Calculated properties

formula; space group; functional; enthalpy of formation [eV per atom]; measured
YF3; P-3m1, #164; HSE06; -4.29; YF3 (Pnma): formation enthalpy = -1718.4 kJ/mol (298 K)
Fe2P2O7; C2/m, #12; r2SCAN+U; -2.22; -
D022 Pd3In; -; PBE; -0.45; -
BiCl2F; Pnma, #62; r2SCAN+D4; -1.67; -
Sr3Ca4Al7; R-3m, #166; r2SCAN; -0.24; -
quartz-type BPO4; P3121, #152; r2SCAN; -2.44; -
Ti3Co4Ge3; Imm2, #44; r2SCAN; -0.53; -
CsTl2F3; Cmcm, #63; HSEsol; -1.97; -
ordered Hf0.5Zr0.5I2; P2/m, #10; PBE; -0.66; -
SmRhBi; P-62m, #189; r2SCAN; -0.84; -
C3N4; P-43m, #215; r2SCAN; 0.67; -
Ta3MoSe2; P4mm; r2SCAN+rVV10; -0.50; -
CaAl2; P6/mmm, #191; r2SCAN; -0.28; CaAl2 (Fd-3m): formation enthalpy = -100 kJ/mol
Hf2SeS5; Pm; HSE06+D3; -1.34; -
ordered Hf0.5Ti0.5B2; P6/mmm, #191; r2SCAN; -1.08; -
AgBi3S5; P63/mcm; r2SCAN+D4; -0.23; AgBi3S5 (C2/m): formation enthalpy = -323.4 kJ/mol (298 K, EMF)
LaAuAl; Imm2; PBEsol; -0.75; -
Li2PbF6; P-31m, #162; HSEsol; -2.52; -
SrNdON; P21/c, #14; PBE; -1.95; -
Zr2IBrCl2; Pm; r2SCAN+rVV10; -1.64; -
RbScMo2O8; P-3m1, #164; r2SCAN; -2.58; -
NaCrCl2; P2/c; r2SCAN+rVV10; -1.31; -
Cs2Sr9S9; I4/mmm, #139; r2SCAN; -2.16; -
Zr2TiI6; P21/m; r2SCAN+rVV10; -0.98; -